Computed values

SrTiO3 (Pm-3m), cubic perovskite structure, in shear on (001) along [110], other stresses relaxed by r2SCAN (remark: in r2SCAN the structure is unstable, or nearly so, even before it's strained) → distance between the Sr-O neighbours that the load stretches most (at 17.5% shear strain) 2.960 Å, distance between the Sr-O neighbours that the load stretches most (at 21% shear strain) 3.009 Å, distance between the Sr-O neighbours that the load stretches most (at 24.5% shear strain) 3.060 Å, distance between the Sr-O neighbours that the load stretches most (at 28% shear strain) 3.118 Å, distance between the Sr-O neighbours that the load stretches most (at 31.5% shear strain) 3.182 Å, distance between the Sr-O neighbours that the load stretches most (at 35% shear strain) 3.254 Å